Simulation summary

[the study of adsorption in HSE06+D4 (starting from r2SCAN's structures)] Pt2TiAl (space group P63/mmc), (11-20) surface: adsorption energy of Cl by HSE06+D4 = -2.21 eV